Calculated properties

1. Sr2LaIrO6 (R-3): r²SCAN 1D u_rms(Sr) at 0 K 0.044 Å, 1D u_rms(La) at 0 K 0.033 Å, 1D u_rms(Ir) at 0 K 0.026 Å, 1D u_rms(O) at 0 K 0.063 Å